Calculated properties

Formula, Case, Functional, Remark, Log10 of an upper bound on the high-pressure rate constant in s⁻¹ (200 °C), Log10 of an upper bound on the high-pressure rate constant in s⁻¹ (300 °C), Log10 of an upper bound on the high-pressure rate constant in s⁻¹ (400 °C)
gas-phase reaction [Ca(Me-amd)2]2 → 2 Ca(Me-amd)2, "Me-amd: N,N'-dimethylacetamidinato", a collision-limit estimate on PBE0-D3(BJ), not checked against measurements, -0.7, 2.7, 5.1
gas-phase reaction LaCp2Cl → LaCp2 + Cl, -, a collision-limit estimate on CCSD(T)//PBE0-D3(BJ), not checked against measurements; a large T1 diagnostic, -41.3, -31.2, -24.0
the gas-phase reaction RuH2(PF3)4 → RuH2(PF3)3 + PF3, -, a collision-limit estimate on CCSD(T)//PBE0-D3(BJ), not checked against measurements, -1.7, 2.0, 4.6
gas-phase reaction Cu(hfac)(CNMe) → Cu(hfac) + CNMe, "CNMe: methyl isocyanide, hfac: hexafluoroacetylacetonato", a collision-limit estimate on CCSD(T)//PBE0-D3(BJ), not checked against measurements, -3.8, 0.0, 2.6
the gas-phase reaction Ir(C5Me5)(chd) → Ir(chd) + C5Me5, "chd: 1,3-cyclohexadiene", a collision-limit estimate on r²SCAN-D4//PBE0-D3(BJ), not checked against measurements, -32.5, -23.2, -16.7
the gas-phase reaction GaH2Me → GaHMe + H, -, a collision-limit estimate on ωB97M-V//PBE0-D3(BJ), not checked against measurements, -20.4, -13.9, -9.3
the gas-phase reaction [Al(SiH3)3]2 → 2 Al(SiH3)3, -, a collision-limit estimate on r²SCAN-D4//PBE0-D3(BJ), not checked against measurements, 5.4, 7.8, 9.5
gas-phase reaction HfCpCl3 → HfCpCl2 + Cl, -, a collision-limit estimate on ωB97M-V//PBE0-D3(BJ), not checked against measurements, -37.2, -27.8, -21.2